Formula & System & Functional & Remark & Formation energy at the electrode's Fermi level (against H2 molecules) [eV] \\
\hline
interstitial hydrogen in a stack of amorphous HfO2 sandwiched between W(110) electrodes & 8.7 Å from the electrode's outer plane at interface 1, in the amorphous HfO2, 8.8×10¹³ per cm² & r2SCAN & one site in one model; includes a wider rearrangement of the stack; only one void was searched; not checked against measurements & 0.12 \\